| crystal | symmetry | method | remark | maximum zone-center phonon frequency (no LO-TO splitting) [1/cm] |
|---|---|---|---|---|
| Pt2GeSi | Pmn21, no. 31 | PET-OMat-S (machine-learned potential) | without LO-TO splitting | 385 |